Computed values

## K6Si2O7 [P2_1/c, no. 14], neutral hydrogen interstitial, 30 atoms/cell
PBEsol+D3(BJ) results
net spin moment of the cell: 0.992 μB
largest spin moment on one atom: 0.098 μB